| Compound | System | Method | Remark | Stable charge with the Fermi level at the VBM of Si [e] | Stable charge with the Fermi level at the CBM of Si [e] |
|---|---|---|---|---|---|
| O vacancy with added F near the interface of Al-doped HfO2/SiO2 on Si(001) | 0.5 Å into the amorphous SiO2 from interface 2, the first interface of SiO2 with HfO2 | DFT (r2SCAN) | one site in one model; shallow levels aren't counted; the passivant doesn't stay bonded at the defect; includes a wider rearrangement of the stack | 1 | -1 |
| a Si vacancy near the interface of SiO2 on Si(111) | 3.8 Å into the Si from interface 2, at a site bonded to 4 Si | TASK | one site in one model; shallow levels aren't counted; the defect moves or rebonds away from this site; a nearby site is lower; a lower state of another sort isn't counted; includes a wider rearrangement of the stack | 2 | -2 |